First-principles data

formula  case  functional  remark  result
α-cristobalite SiO2(101) with 4.9 single silanols per nm²  C atom (bonded to 3 H and C; one of 5 alike) of intact adsorbed Nb(OEt)5, coverage 0.61 per nm²  PBEsol ΔSCF on r²SCAN+rVV10 geometries  not checked against measurements  core-level C 1s binding-energy shift (relative to C bonded to 3 H and C in gaseous Nb(OEt)5) -0.57 eV
bare, unpassivated (100) TiN  C atom (bonded to 3 H and Al) of intact adsorbed AlMe2Cl, coverage 0.86 per nm²  r²SCAN ΔSCF on r²SCAN+rVV10 geometries  not checked against measurements  C 1s binding energy shift relative to C bonded to 3 H and Al in gas-phase AlMe2Cl, with the work function of the adsorbate-free surface added -2.72 eV; initial-state part of the C 1s shift (relative to C bonded to 3 H and Al in gaseous AlMe2Cl, after adding the adsorbate-free surface's work function) -0.72 eV; final-state (screening) part of the C 1s shift (relative to C bonded to 3 H and Al in gaseous AlMe2Cl, after adding the adsorbate-free surface's work function) -2.00 eV
pristine molybdenum (110) substrate  C atom (in C3H9Si; bonded to 3 H and Si) of the adsorbed product of the step SiMe3(NMe2) → SiMe3* + NMe2*, coverage 0.89 per nm²  r²SCAN ΔSCF on r²SCAN+rVV10 geometries  not checked against measurements; the product may have lower forms  shift in carbon 1s binding energy, after adding the work function of the surface without adsorbate, from that of C bonded to 3 H and one Si in N,N-dimethyltrimethylsilylamine vapour -1.11 eV; initial-state contribution to ΔEB(C 1s), referred to the vacuum level by adding the adsorbate-free slab's work function, relative to the C site with one Si and 3 H neighbors in (CH3)3SiN(CH3)2(g) 1.21 eV; C 1s final-state shift relative to C bonded to 3 H and Si in gas-phase DMATMS (vacuum-referenced by adding the adsorbate-free surface's work function) -2.32 eV
a-HfO2 functionalized with OH at 6.7 groups/nm²  C atom (bonded to H, O and C, and to O of the surface) of intact adsorbed MeCHO, coverage 0.84 per nm²  HSE06 ΔSCF on r²SCAN+rVV10 geometries  not checked against measurements; one small patch, and a learned potential made the glass; a bond of the surface opens  core-level C 1s binding-energy shift (relative to C bonded to H, O and C in gaseous MeCHO) -1.66 eV
a-Al2O3 functionalized with OH at 7.2 groups/nm²  C atom (bonded to H and 2 O) of intact adsorbed HCOOH, coverage 0.90 per nm²  r²SCAN ΔSCF on r²SCAN+rVV10 geometries  not checked against measurements; one small patch, and a learned potential made the glass; the surface is metastable, as it has a lower form; at best metastable, as a reacted form is lower; less sure, as electrons probably drifted into a level that the hole pulls down  ΔEb(C 1s) relative to the C site with bonds to H and 2 O in an isolated HCOOH molecule -0.62 eV; final-state (screening) part of the C 1s shift (relative to C bonded to H and 2 O in gaseous HCOOH) -1.71 eV
bare, unpassivated (110) RuAl  C atom (in C8H12Pt; bonded to H and 2 C, and to Ru of the surface; C-C 1.46 to 1.47 Å, C-surface Ru 2.16 Å) of reacted Pt(MeCp)Me3 (split into C8H12Pt (on Al and Ru), CH3 (on Al and Ru) and H (on Ru)), coverage 1.00 per nm²  PBEsol ΔSCF on r²SCAN+rVV10 geometries  not checked against measurements; other products may be lower  core-level C 1s binding-energy shift (relative to C bonded to H, 2 C and Pt in gaseous Pt(MeCp)Me3, 1.43, 1.43 and 2.33 Å from its heavy neighbours, after adding the adsorbate-free surface's work function) -0.75 eV
diamond (carbon)  Al_C–V_C pair, charge -3, atom: C with 3 C at 1.51 to 1.52 Å and 1 Al at 2.00 Å, 2.0 Å from the defect  HSE06 ΔSCF on r²SCAN geometries  such values missed their lab check  ΔEB(C 1s) relative to the perfect crystal -4.94 eV
pristine cobalt (0001) substrate  C atom (in C2H5S; bonded to 2 H, C and S) of reacted EtSH (split into C2H5S (on Co) and H (on Co)), coverage 1.19 per nm²  r²SCAN ΔSCF on r²SCAN+rVV10 geometries  not checked against measurements; other products may be lower  core-level C 1s binding-energy shift (relative to C bonded to 2 H, C and S in gaseous EtSH, after adding the adsorbate-free surface's work function) -1.63 eV; initial-state part of the C 1s shift (relative to C bonded to 2 H, C and S in gaseous EtSH, after adding the adsorbate-free surface's work function) 1.27 eV; final-state (screening) part of the C 1s shift (relative to C bonded to 2 H, C and S in gaseous EtSH, after adding the adsorbate-free surface's work function) -2.90 eV
bare cubic TaN(100), distorted  C atom (in C3H9Si; bonded to 3 H and Si; one of 3 alike) of reacted SiMe3(NMe2) (split into C3H9Si (on N) and C2H6N (on Ta)), coverage 0.65 per nm²  r²SCAN ΔSCF on r²SCAN+rVV10 geometries  not checked against measurements; the thin slab distorts; the surface is metastable, as it has a lower form; the slab is probably too thin, so it may be 0.4 eV off; other products may be lower  shift in carbon 1s binding energy, after adding the work function of the surface without adsorbate, from that of C bonded to 3 H and one Si in N,N-dimethyltrimethylsilylamine vapour -1.28 eV; initial-state contribution to ΔEB(C 1s), referred to the vacuum level by adding the adsorbate-free slab's work function, relative to the C site with one Si and 3 H neighbors in (CH3)3SiN(CH3)2(g) 0.72 eV; C 1s final-state shift relative to C bonded to 3 H and Si in gas-phase DMATMS (vacuum-referenced by adding the adsorbate-free surface's work function) -2.00 eV
clean m-ZrO2(-111)  C atom (in C4F4; bonded to 2 F and C, and to O of the surface) of reacted hexafluorobutadiene (split into C4F4 (on O and Zr) and 2 × F (on Zr)), coverage 0.75 per nm²  r²SCAN ΔSCF on r²SCAN+rVV10 geometries  not checked against measurements; other products may be lower  C 1s BE shift (reference: C attached to C and 2 F in C4F6 vapor) -0.02 eV; initial-state C 1s binding energy shift with respect to C bound to 2 F and another C in gaseous C4F6 1.05 eV; relaxation contribution to the C 1s chemical shift, referenced to carbon bonded to 2 F and one C in the free C4F6 molecule -1.07 eV
bare AlN(10-10)  C atom (bonded to 3 H and In, and to Al of the surface; one of 2 alike) of intact adsorbed InMe3, coverage 1.08 per nm²  r²SCAN ΔSCF on r²SCAN+rVV10 geometries  not checked against measurements; partly dissociated, with a bond stretched by over 18%; at best metastable, as a reacted form is lower  C 1s core-level shift (CLS) referenced to C with 3 H and one In as bonded neighbors in the free TMIn molecule -0.72 eV; initial-state part of the C 1s shift (relative to C bonded to 3 H and In in gaseous InMe3) 0.50 eV; final-state (screening) part of the C 1s shift (relative to C bonded to 3 H and In in gaseous InMe3) -1.22 eV
0.25 ML O(fcc)/Ir(111)-(2×2)  C atom (in C5MoO5; bonded to O, and to O and Ir of the surface) of reacted Mo(CO)6 (split into C5MoO5 (on Ir and O) and CO (on Ir)), coverage 0.98 per nm²  r²SCAN ΔSCF on r²SCAN+rVV10 geometries  not checked against measurements; other products may be lower  C 1s core-level shift (work function of the adsorbate-free surface added) with respect to C bound to O and Mo in gaseous molybdenum hexacarbonyl -0.97 eV; initial-state part of the C 1s shift (relative to C bonded to O and Mo in gaseous hexacarbonylmolybdenum, after adding the adsorbate-free surface's work function) 1.51 eV; final-state (screening) part of the C 1s shift (relative to C bonded to O and Mo in gaseous hexacarbonylmolybdenum, after adding the adsorbate-free surface's work function) -2.48 eV
β-Si3N4(0001) surface with 6.0 NH2 and 6.0 NH groups per nm²  C atom (in C4H12NSi; bonded to N and 3 C) of the adsorbed product of the step N-H* + SiH2(NHtBu)2 → N-SiH2(NHtBu)* + tBuNH2, coverage 0.67 per nm²  HSE06 ΔSCF on r²SCAN+rVV10 geometries  not checked against measurements; the product may have lower forms  core-level C 1s binding-energy shift (relative to C bonded to N and 3 C in gaseous SiH2(NHtBu)2) -0.87 eV
bare, unpassivated NiSi(010) (space group No. 62, Pnma setting, b shortest)  C atom (in C2H3O; bonded to 3 H and C) of reacted acetic acid (split into C2H3O (on Ni and Si) and OH (on Si)), coverage 0.89 per nm²  r²SCAN ΔSCF on r²SCAN+rVV10 geometries  not checked against measurements; the thin slab distorts; the surface is metastable, as it has a lower form; other products may be lower  chemical shift of the carbon 1s binding energy relative to C with 3 H and one C as neighbours in AcOH vapour after adding the work function of the surface without adsorbate -2.62 eV; carbon 1s binding energy shift excluding final-state relaxation (measured from C with 3 H and one C as bonded neighbours in AcOH vapour, aligned to the vacuum level by adding the adsorbate-free work function) -0.07 eV; ΔBE_final-state(C 1s) relative to C bonded to 3 H and C in AcOH(g) after adding Φ of the adsorbate-free surface -2.55 eV
bare C54-TiSi2(001)  C atom (bonded to O and 2 C) of intact adsorbed acetylacetone (enol), coverage 0.64 per nm²  r²SCAN ΔSCF on r²SCAN+rVV10 geometries  not checked against measurements; the thin slab distorts; the surface is metastable, as it has a lower form  core-level C 1s binding-energy shift (relative to C bonded to O and 2 C in gaseous Hacac, 1.25, 1.43 and 1.50 Å from its heavy neighbours, after adding the adsorbate-free surface's work function) -2.89 eV; initial-state part of the C 1s shift (relative to C bonded to O and 2 C in gaseous Hacac, 1.25, 1.43 and 1.50 Å from its heavy neighbours, after adding the adsorbate-free surface's work function) -0.25 eV; final-state (screening) part of the C 1s shift (relative to C bonded to O and 2 C in gaseous Hacac, 1.25, 1.43 and 1.50 Å from its heavy neighbours, after adding the adsorbate-free surface's work function) -2.64 eV
Ru(0001) with one fcc-bound H atom per top-layer Ru atom  C atom (in C9H24NO3Si, which has no bond to the surface; bonded to 2 H, O and C; 4.1 Å above the adsorbate-free surface's top heavy atom; one of 2 alike) of reacted (3-aminopropyl)triethoxysilane (turned into C9H24NO3Si (with H from the slab, with no bond to the surface)), coverage 0.63 per nm²  r²SCAN ΔSCF on r²SCAN+rVV10 geometries  not checked against measurements; other products may be lower; the hole is probably overscreened in this small cell  core-level C 1s binding-energy shift (relative to C bonded to 2 H, O and C in gaseous APTES, after adding the adsorbate-free surface's work function) 0.43 eV; final-state (screening) part of the C 1s shift (relative to C bonded to 2 H, O and C in gaseous APTES, after adding the adsorbate-free surface's work function) -1.36 eV
clean Si-Co-Si trilayer-terminated CoSi2(111)  C atom (in C2H5Al; bonded to 2 H, C and Al) of reacted AlEt3 (split into C2H5Al (on Co and Si) and 2 × C2H5 (on Si)), coverage 0.91 per nm²  r²SCAN ΔSCF on r²SCAN+rVV10 geometries  not checked against measurements; other products may be lower  core-level C 1s binding-energy shift (relative to C bonded to 2 H, C and Al in gaseous AlEt3, after adding the adsorbate-free surface's work function) -0.94 eV; initial-state part of the C 1s shift (relative to C bonded to 2 H, C and Al in gaseous AlEt3, after adding the adsorbate-free surface's work function) 1.04 eV; final-state (screening) part of the C 1s shift (relative to C bonded to 2 H, C and Al in gaseous AlEt3, after adding the adsorbate-free surface's work function) -1.98 eV
pristine p(2×2)-reconstructed Si(100) with buckled dimers  C atom (in C5MoO5; bonded to O and Mo; one of 5 alike) of reacted Mo(CO)6 (split into C5MoO5 (on Si) and CO (on Si)), coverage 0.85 per nm²  r²SCAN ΔSCF on r²SCAN+rVV10 geometries  not checked against measurements; other products may be lower; less sure, as electrons probably drifted into a level that the hole pulls down  core-level C 1s binding-energy shift (relative to C bonded to O and Mo in gaseous hexacarbonylmolybdenum) -1.58 eV; final-state (screening) part of the C 1s shift (relative to C bonded to O and Mo in gaseous hexacarbonylmolybdenum) -1.74 eV
bare amorphous InGaZnO4  C atom (in C6H15InN; bonded to 3 H and In) of reacted (3-dimethylaminopropyl)dimethylindium (split into C6H15InN (on O) and CH3 (on In)), coverage 0.86 per nm²  PBEsol ΔSCF on r²SCAN+rVV10 geometries  not checked against measurements; one small patch, and a learned potential made the glass; other products may be lower  core-level C 1s binding-energy shift (relative to C bonded to 3 H and In in gaseous InMe2(dmp)) 0.75 eV
pristine rhodium (111) substrate  C atom (bonded to 3 H and N; one of 6 alike) of intact adsorbed HfCp(NMe2)3, coverage 1.01 per nm²  RPBE ΔSCF on r²SCAN+rVV10 geometries  not checked against measurements  EB(C 1s) + Φ(adsorbate-free surface) − EB(C 1s, C bonded to 3 H and N in gas-phase HfCp(NMe2)3) -0.31 eV
bare, unpassivated (110) NiAl  C atom (bonded to H and 2 C; one of 4 alike) of intact adsorbed MgCp2, coverage 1.08 per nm²  PBEsol ΔSCF on r²SCAN+rVV10 geometries  not checked against measurements; partly dissociated, with a bond stretched by over 18%  core-level C 1s binding-energy shift (relative to C bonded to H, 2 C and Mg in gaseous MgCp2, after adding the adsorbate-free surface's work function) -1.28 eV